Simulation summary

Formula, Symmetry, Method, Result
Ta3S4, "C2/m, no. 12", r2SCAN meta-GGA, n(Ta 5d) per atom summed over filled states 4.0; EF-referenced center of mass of the occupied Ta 5d partial DOS -3.40 eV; n(S 3p) per atom summed over filled states 4.5; EF-referenced center of mass of the occupied S 3p partial DOS -5.05 eV
BaW2TeO9, "P21, no. 4", r2SCAN meta-GGA, n(Ba 5p) per atom summed over filled states 5.9; Ba 5p-band center vs. VBM (occupied states) -10.15 eV; n(W 5d) per atom summed over filled states 3.1; W 5d-band center vs. VBM (occupied states) -3.92 eV; n(Te 5s) per atom summed over filled states 1.4; Te 5s-band center vs. VBM (occupied states) -7.77 eV